{"formula": "PbHfO2S", "sg": "Pmm2", "case": "at 4 GPa", "xc": "PBEsol", "length of lattice vector a [Å]": 4.058, "b-axis length [Å]": 5.022, "unit cell dimension c [Å]": 4.058, "crystal density [g/cm^3]": 9.031, "average nearest-neighbour interatomic distance [Å]": 2.293, "distance from oxygen to the closest atom in its first coordination shell [Å]": 2.028}
{"formula": "CdZn2O3", "sg": "I-4m2, tetragonal", "xc": "PBEsol", "length of lattice vector a [Å]": 3.317, "unit cell dimension c [Å]": 14.37, "crystal density [g/cm^3]": 6.116, "average nearest-neighbour interatomic distance [Å]": 2.015, "distance from oxygen to the closest atom in its first coordination shell [Å]": 1.980, "longest O–X distance (X = first-shell neighbor) [Å]": 2.187}
{"formula": "Pt4CuAl10", "sg": "I4/mmm", "case": "+2.4% uniaxial strain along [110]", "xc": "PBE", "length of lattice vector a [Å]": 4.206, "unit cell dimension c [Å]": 29.45, "crystal density [g/cm^3]": 7.103, "average nearest-neighbour interatomic distance [Å]": 2.562, "distance from platinum to the closest atom in its first coordination shell [Å]": 2.568, "longest Pt–X distance (X = first-shell neighbor) [Å]": 2.580}
{"formula": "LaBiIn2O6", "sg": "P-3m1, trigonal", "case": "biaxially strained by -0.8% in the (0001) plane", "xc": "PBEsol", "length of lattice vector a [Å]": 3.740, "unit cell dimension c [Å]": 12.55, "crystal density [g/cm^3]": 7.354, "average nearest-neighbour interatomic distance [Å]": 2.167, "distance from indium to the closest atom in its first coordination shell [Å]": 2.091, "longest In–X distance (X = first-shell neighbor) [Å]": 2.160}
{"formula": "NiVF5", "sg": "C2/c, monoclinic", "xc": "PBE+U", "length of lattice vector a [Å]": 8.649, "b-axis length [Å]": 6.263, "unit cell dimension c [Å]": 7.586, "β (conventional cell) [°]": 116.7}
{"formula": "Ti3Nb2C2N3", "sg": "R3m", "case": "+2.25% biaxial strain in the (0001) plane", "xc": "PBE", "length of lattice vector a [Å]": 3.139, "unit cell dimension c [Å]": 37.26, "crystal density [g/cm^3]": 6.197, "average nearest-neighbour interatomic distance [Å]": 2.188, "distance from carbon to the closest atom in its first coordination shell [Å]": 2.174, "longest C–X distance (X = first-shell neighbor) [Å]": 2.204}
{"formula": "Ti3Hf2C2N3", "sg": "I4/mmm, tetragonal", "case": "biaxially strained by +0.8% in the (001) plane", "xc": "PBE", "length of lattice vector a [Å]": 3.180, "unit cell dimension c [Å]": 21.82, "crystal density [g/cm^3]": 8.528, "average nearest-neighbour interatomic distance [Å]": 2.123, "distance from carbon to the closest atom in its first coordination shell [Å]": 2.153, "longest C–X distance (X = first-shell neighbor) [Å]": 2.377}
{"formula": "La2FeAlO6", "sg": "R-3, rhombohedral", "case": "biaxially strained by +1.6% in the (0001) plane", "xc": "PBEsol", "length of lattice vector a [Å]": 5.449}
{"formula": "Si2CGe", "sg": "P3m1, trigonal", "case": "biaxially strained by +0.5% in the (0001) plane", "xc": "PBEsol", "length of lattice vector a [Å]": 3.395, "unit cell dimension c [Å]": 18.00, "crystal density [g/cm^3]": 3.906, "average nearest-neighbour interatomic distance [Å]": 2.054, "distance from carbon to the closest atom in its first coordination shell [Å]": 1.892, "longest C–X distance (X = first-shell neighbor) [Å]": 2.033}
{"formula": "HfVO4", "sg": "Cmmm, orthorhombic", "case": "+2.25% strain applied along the [001] axis", "xc": "PBEsol", "length of lattice vector a [Å]": 6.457, "b-axis length [Å]": 6.551, "unit cell dimension c [Å]": 3.150, "crystal density [g/cm^3]": 7.314, "average nearest-neighbour interatomic distance [Å]": 1.952, "distance from vanadium to the closest atom in its first coordination shell [Å]": 1.895}
{"formula": "ReRu", "sg": "P3m1", "case": "+1.5% biaxial strain in the (0001) plane", "xc": "PBEsol", "length of lattice vector a [Å]": 2.767, "unit cell dimension c [Å]": 21.46, "crystal density [g/cm^3]": 16.77, "average nearest-neighbour interatomic distance [Å]": 2.659, "distance from rhenium to the closest atom in its first coordination shell [Å]": 2.637, "longest Re–X distance (X = first-shell neighbor) [Å]": 2.767}
{"formula": "NbPtS4", "sg": "C2/m", "case": "at 3 GPa", "xc": "PBE+D3(BJ)", "length of lattice vector a [Å]": 22.22, "b-axis length [Å]": 3.448, "unit cell dimension c [Å]": 5.850, "crystal density [g/cm^3]": 6.190, "average nearest-neighbour interatomic distance [Å]": 2.346, "mean distance d_avg of the 6 nearest atoms from the Nb site [Å]": 2.469}
{"formula": "KLaSn2O6", "sg": "Amm2, orthorhombic", "xc": "PBE", "length of lattice vector a [Å]": 8.267, "b-axis length [Å]": 5.795, "unit cell dimension c [Å]": 5.795, "crystal density [g/cm^3]": 6.118, "average nearest-neighbour interatomic distance [Å]": 2.209, "distance from potassium to the closest atom in its first coordination shell [Å]": 2.896}
{"formula": "cuprite (red copper oxide)", "xc": "PBE", "length of lattice vector a [Å]": 4.299, "crystal density [g/cm^3]": 5.983, "average nearest-neighbour interatomic distance [Å]": 1.861, "distance from copper to the closest atom in its first coordination shell [Å]": 1.861, "longest Cu–X distance (X = first-shell neighbor) [Å]": 1.861, "observed": "a = 4.2 Å (cubic), density 6.14 g/cm³ (cuprite, 298 K, specific gravity)"}
{"formula": "CsKMnF4", "sg": "P4/mmm", "xc": "PBE+U", "length of lattice vector a [Å]": 4.329, "unit cell dimension c [Å]": 14.33}
{"formula": "TaMo", "sg": "Cmmm, orthorhombic", "case": "biaxially strained by +0.75% in the (100) plane", "xc": "PBE", "length of lattice vector a [Å]": 3.217, "b-axis length [Å]": 4.695, "unit cell dimension c [Å]": 4.514, "crystal density [g/cm^3]": 13.49, "average nearest-neighbour interatomic distance [Å]": 2.772, "distance from molybdenum to the closest atom in its first coordination shell [Å]": 2.772}